α-cristobalite SiO2(101) with 4.9 single silanols per nm², reaction O-H* + SiMe4 → O-SiMe3* + CH4 (first ligand exchange), 1.63 nm² cell | r2SCAN+rVV10 | new Si-O bond length in the product 1.67 angstrom